At the LDA level, Bi1 Ga1 Ni2 (Pmn21) (remark: doubtful: it includes the strain energy of another functional's geometry) shows a formation energy of -0.05 eV/atom. According to r²SCAN, Bi1 O3 Ru1 (R3c) (remark: doubtful: it includes the strain energy of another functional's geometry) has a formation energy of -1.09 eV/atom. At the PET-OMAD-S (machine-learned potential) level, Ir3 Nb1 (Pm-3m) shows a formation energy of -0.60 eV/atom. At the MACE-MPA-0 (machine-learned potential) level, Ge2 Si5 Sn1 (Cm) shows a formation energy of 0.07 eV/atom. As measured, NiSi (Pnma) has a formation enthalpy of -20.6 kcal/mol (298 K). At the r²SCAN level, B20 NiSi (P213) shows a formation energy of -0.37 eV/atom. According to revPBE, H6 Hf1 Ti3 Zr2 (Pm) (remark: doubtful: it includes the strain energy of another functional's geometry) has a formation energy of -0.30 eV/atom. At the PBE+D3(BJ) level, Mn2FeO6 (Cmce) (remark: not the ground state) shows a formation energy of -1.46 eV/atom. At the LDA level, Nb1 O4 V1 (P-421m) (remark: doubtful: it includes the strain energy of another functional's geometry) shows a formation energy of -2.93 eV/atom. According to GGA-PBEsol, MgCdZnO3 (Cm) has a formation energy of -1.70 eV/atom. According to TPSS, Y4As2Se3 (P-6m2) has a formation energy of -1.52 eV/atom. According to GGA-PBEsol, ZnZrO3 (R3c) has a formation energy of -2.62 eV/atom. At the r²SCAN level, Co4 Fe3 Ni5 (Pmmm) (remark: doubtful: it includes the strain energy of another functional's geometry) shows a formation energy of -0.09 eV/atom.